With HSE06 hybrid DFT, we obtain for MgCdZnSe3 (010) [Imm2] (slab thickness = 8.3 Å) a calculated minimum direct band gap of 2.771 eV.
With HSE06 hybrid DFT, we obtain for Li2BaSrSb2 (11-20) [P-3m1] (slab thickness = 7.2 Å) a calculated minimum direct band gap of 1.276 eV.
With HISS, we obtain for the (110) surface of LaInOSe2 [Aem2] (7.9 Å film) a calculated minimum direct band gap of 2.652 eV.
With HSE06 hybrid DFT, we obtain for Sr2PbSnO6 (010) [P2_1/c] (slab thickness = 5.9 Å) a calculated minimum direct band gap of 2.765 eV.